Calculated properties

Crystal & System & Theory & Remark & Result \\
\hline
bare Ru(0001) slab & reaction HfCp(NMe2)3 → Hf(C5H5)(NMe2)2* + NMe2* (HfCp(NMe2)3 = (cyclopentadienyl)tris(dimethylamido)hafnium) at a full inhibitor layer of HCOOH (bound by HCOOH → CHO2* + ½ H2; 7.6 per nm²), less one molecule per cell,, 1.57 nm² supercell & r²SCAN+rVV10 & an unconfirmed saddle; the inhibitors move aside, over an unknown barrier & reacting Hf···N separation at the transition state 2.88 angstrom; reacting N···Ru separation at the transition state 3.12 angstrom \\
bare Pt(111) & reaction Hf(NMe2)4 → Hf(NMe2)3* + NMe2* (Hf(NMe2)4 = tetrakis(dimethylamido)hafnium) at a full inhibitor layer of trimethoxy(propyl)silane (bound by Si(nPr)(OMe)3 → SiC6H15O3* + ½ H2; 1.8 per nm²), 1.67 nm² cell & r²SCAN+rVV10 & an unconfirmed saddle & reacting Hf···N separation at the transition state 2.57 angstrom; reacting N···Pt separation at the transition state 2.63 angstrom \\
a-Si3N4 with 4.3 NH2/nm² and 4.3 NH/nm² & reaction N-H* + HfCl4 → N-HfCl3* + HCl at a full inhibitor layer of butanoic acid (bound by nPrCOOH + NH2* → C4H7O2* + NH3; 4.3 per nm²), less one molecule per cell,, 1.16 nm² supercell & r²SCAN+rVV10 & one patch of a glass that a learned potential made; the slab has a lower form & reacting Hf···N separation at the transition state 2.10 angstrom; shorter reacting N-H distance at the transition state 1.36 angstrom; longer active N-H distance in the transition state 4.92 angstrom; reacting Hf···Cl separation at the transition state 3.59 angstrom; reacting H···Cl separation at the transition state 1.55 angstrom \\
bare Cu(111) & reaction HfCp(NMe2)3 → Hf(C5H5)(NMe2)2* + NMe2* (HfCp(NMe2)3 = (cyclopentadienyl)tris(dimethylamido)hafnium) at a full inhibitor layer of 1,2,4-triazole (bound by triazole → C2H2N3* + ½ H2; 5.4 per nm²), 1.48 nm² cell & r²SCAN+rVV10 & an unconfirmed saddle; the inhibitors move aside, over an unknown barrier & reacting Hf···N separation at the transition state 2.51 angstrom; reacting N···Cu separation at the transition state 2.55 angstrom \\